Computed values

| formula | space group | system | theory | result |
|---|---|---|---|---|
| orthorhombic CrCo2Os | Cmcm | 189Os nuclear gamma resonance (NGR) spectrum | r2SCAN | electric quadrupole interaction parameter eQV_zz for osmium 4.82 mm/s; EFG Vzz (Os) 6.77 ×10²¹ V/m²; electric field gradient asymmetry η at the osmium nucleus 0.28 |
| cubic LaOs4As12 | Im-3 | 189Os nuclear gamma resonance (NGR) spectrum | r2SCAN | electric quadrupole interaction parameter eQV_zz for osmium 9.57 mm/s; EFG Vzz (Os) 13.4 ×10²¹ V/m²; electric field gradient asymmetry η at the osmium nucleus 0.00 |
| tetragonal NpOsPN | P4/nmm | 189Os nuclear gamma resonance (NGR) spectrum | r2SCAN | electric quadrupole interaction parameter eQV_zz for osmium 18.18 mm/s; EFG Vzz (Os) 25.5 ×10²¹ V/m²; electric field gradient asymmetry η at the osmium nucleus 0.00 |
| tetragonal Lu2OsPd | P4/mmm | 189Os nuclear gamma resonance (NGR) spectrum | r2SCAN | electric quadrupole interaction parameter eQV_zz for osmium 9.59 mm/s; EFG Vzz (Os) 13.5 ×10²¹ V/m²; electric field gradient asymmetry η at the osmium nucleus 0.00 |
| tetragonal HoOs2Si2 | I4/mmm | 189Os nuclear gamma resonance (NGR) spectrum | r2SCAN | electric quadrupole interaction parameter eQV_zz for osmium 12.77 mm/s; EFG Vzz (Os) 17.9 ×10²¹ V/m²; electric field gradient asymmetry η at the osmium nucleus 0.00 |
| LiSr2OsN4 | P21/m | 189Os Mössbauer spectrum | r2SCAN | electric quadrupole interaction parameter eQV_zz for osmium -11.41 mm/s; EFG Vzz (Os) -16.0 ×10²¹ V/m²; electric field gradient asymmetry η at the osmium nucleus 0.36 |
| NaAgOsBr6 | P-31c | 189Os Mössbauer spectrum | r2SCAN+rVV10 | electric quadrupole interaction parameter eQV_zz for osmium 21.14 mm/s; EFG Vzz (Os) 29.7 ×10²¹ V/m²; electric field gradient asymmetry η at the osmium nucleus 0.78 |
| MgRhOsO6 | P42nm | 189Os Mössbauer spectrum | r2SCAN | electric quadrupole interaction parameter eQV_zz for osmium -13.49 mm/s; EFG Vzz (Os) -18.9 ×10²¹ V/m²; electric field gradient asymmetry η at the osmium nucleus 0.66 |
| Eu6OsO12 | R-3 | 189Os Mössbauer spectrum | r2SCAN | electric quadrupole interaction parameter eQV_zz for osmium -3.09 mm/s; EFG Vzz (Os) -4.34 ×10²¹ V/m²; electric field gradient asymmetry η at the osmium nucleus 0.00 |
| cubic Eu4Os6O19 | I23 | 189Os nuclear gamma resonance (NGR) spectrum | r2SCAN | electric quadrupole interaction parameter eQV_zz for osmium 13.98 mm/s; EFG Vzz (Os) 19.6 ×10²¹ V/m²; electric field gradient asymmetry η at the osmium nucleus 0.46 |
| orthorhombic CsOsTaO6 | Imma | 189Os nuclear gamma resonance (NGR) spectrum | r2SCAN | electric quadrupole interaction parameter eQV_zz for osmium -10.26 mm/s; EFG Vzz (Os) -14.4 ×10²¹ V/m²; electric field gradient asymmetry η at the osmium nucleus 0.45 |
| monoclinic LiOsO4 | P2/c | 189Os nuclear gamma resonance (NGR) spectrum | r2SCAN | electric quadrupole interaction parameter eQV_zz for osmium -11.17 mm/s; EFG Vzz (Os) -15.7 ×10²¹ V/m²; electric field gradient asymmetry η at the osmium nucleus 0.21 |
| monoclinic SrOsO3 | C2/m | 189Os nuclear gamma resonance (NGR) spectrum | r2SCAN | electric quadrupole interaction parameter eQV_zz for osmium 48.49 mm/s; EFG Vzz (Os) 68.1 ×10²¹ V/m²; electric field gradient asymmetry η at the osmium nucleus 0.03 |
| orthorhombic TmOsB2 | Pnma | 189Os nuclear gamma resonance (NGR) spectrum | r2SCAN | electric quadrupole interaction parameter eQV_zz for osmium 12.07 mm/s; EFG Vzz (Os) 16.9 ×10²¹ V/m²; electric field gradient asymmetry η at the osmium nucleus 0.69 |
| monoclinic K3OsBr2F6 | C2/m | 189Os nuclear gamma resonance (NGR) spectrum | r2SCAN | electric quadrupole interaction parameter eQV_zz for osmium -4.51 mm/s; EFG Vzz (Os) -6.34 ×10²¹ V/m²; electric field gradient asymmetry η at the osmium nucleus 0.95 |
| TlOsH2Br8 | C2/m | 189Os Mössbauer spectrum | r2SCAN+rVV10 | electric quadrupole interaction parameter eQV_zz for osmium 2.59 mm/s; EFG Vzz (Os) 3.63 ×10²¹ V/m²; electric field gradient asymmetry η at the osmium nucleus 0.04 |
| monoclinic Ac2HgOsO8 | C2/m | 189Os nuclear gamma resonance (NGR) spectrum | r2SCAN | electric quadrupole interaction parameter eQV_zz for osmium 5.29 mm/s; EFG Vzz (Os) 7.43 ×10²¹ V/m²; electric field gradient asymmetry η at the osmium nucleus 0.25 |
| rhombohedral Ca2CdOsO6 | R3 | 189Os nuclear gamma resonance (NGR) spectrum | r2SCAN | electric quadrupole interaction parameter eQV_zz for osmium 12.71 mm/s; EFG Vzz (Os) 17.9 ×10²¹ V/m²; electric field gradient asymmetry η at the osmium nucleus 0.00 |
| rhombohedral Na3Ca3OsO8 | R-3m | 189Os nuclear gamma resonance (NGR) spectrum | r2SCAN | electric quadrupole interaction parameter eQV_zz for osmium -19.42 mm/s; EFG Vzz (Os) -27.3 ×10²¹ V/m²; electric field gradient asymmetry η at the osmium nucleus 0.00 |
| Yb2MgOsO6 | R-3 | 189Os Mössbauer spectrum | r2SCAN | electric quadrupole interaction parameter eQV_zz for osmium -4.82 mm/s; EFG Vzz (Os) -6.77 ×10²¹ V/m²; electric field gradient asymmetry η at the osmium nucleus 0.03 |
| AcAlOsO6 | P312 | 189Os Mössbauer spectrum | r2SCAN | electric quadrupole interaction parameter eQV_zz for osmium -17.25 mm/s; EFG Vzz (Os) -24.2 ×10²¹ V/m²; electric field gradient asymmetry η at the osmium nucleus 0.20 |
| BiOsSe | P21/c | 189Os Mössbauer spectrum | r2SCAN | electric quadrupole interaction parameter eQV_zz for osmium -6.86 mm/s; EFG Vzz (Os) -9.64 ×10²¹ V/m²; electric field gradient asymmetry η at the osmium nucleus 0.31 |
| trigonal CuOsF6 | P-31c | 189Os nuclear gamma resonance (NGR) spectrum | r2SCAN | electric quadrupole interaction parameter eQV_zz for osmium 3.66 mm/s; EFG Vzz (Os) 5.15 ×10²¹ V/m²; electric field gradient asymmetry η at the osmium nucleus 0.00 |
| Fr3Os2O8 | R-3m | 189Os Mössbauer spectrum | r2SCAN | electric quadrupole interaction parameter eQV_zz for osmium 7.47 mm/s; EFG Vzz (Os) 10.5 ×10²¹ V/m²; electric field gradient asymmetry η at the osmium nucleus 0.07 |
| monoclinic Os2OBr8 | C2/m | 189Os nuclear gamma resonance (NGR) spectrum | r2SCAN+rVV10 | electric quadrupole interaction parameter eQV_zz for osmium 11.25 mm/s; EFG Vzz (Os) 15.8 ×10²¹ V/m²; electric field gradient asymmetry η at the osmium nucleus 0.83 |
| cubic Ti6ZnSb | Pm-3 | 121Sb nuclear gamma resonance (NGR) spectrum | r2SCAN | electric quadrupole interaction parameter eQV_zz for antimony 0.23 mm/s; EFG Vzz (Sb) -0.53 ×10²¹ V/m²; electric field gradient asymmetry η at the antimony nucleus 0.80 |
| monoclinic Ho2OsGe2 | C2/m | 189Os nuclear gamma resonance (NGR) spectrum | r2SCAN | electric quadrupole interaction parameter eQV_zz for osmium 10.18 mm/s; EFG Vzz (Os) 14.3 ×10²¹ V/m²; electric field gradient asymmetry η at the osmium nucleus 0.63 |
| monoclinic La4OsPtBr2 | P2/m | 189Os nuclear gamma resonance (NGR) spectrum | r2SCAN+rVV10 | electric quadrupole interaction parameter eQV_zz for osmium -11.52 mm/s; EFG Vzz (Os) -16.2 ×10²¹ V/m²; electric field gradient asymmetry η at the osmium nucleus 0.51 |
| Li2Nb2OsIrGa2 | P-4m2 | 189Os Mössbauer spectrum | r2SCAN | electric quadrupole interaction parameter eQV_zz for osmium 3.49 mm/s; EFG Vzz (Os) 4.90 ×10²¹ V/m²; electric field gradient asymmetry η at the osmium nucleus 0.00 |
| hexagonal ScOsGe | P-62m | 189Os nuclear gamma resonance (NGR) spectrum | r2SCAN | electric quadrupole interaction parameter eQV_zz for osmium 16.65 mm/s; EFG Vzz (Os) 23.4 ×10²¹ V/m²; electric field gradient asymmetry η at the osmium nucleus 0.33 |
| monoclinic Sc4OsCl4 | C2/c | 189Os nuclear gamma resonance (NGR) spectrum | r2SCAN | electric quadrupole interaction parameter eQV_zz for osmium 10.01 mm/s; EFG Vzz (Os) 14.1 ×10²¹ V/m²; electric field gradient asymmetry η at the osmium nucleus 0.03 |
| Na3OsN3 | Cmcm | 189Os Mössbauer spectrum | r2SCAN | electric quadrupole interaction parameter eQV_zz for osmium 45.72 mm/s; EFG Vzz (Os) 64.2 ×10²¹ V/m²; electric field gradient asymmetry η at the osmium nucleus 0.15 |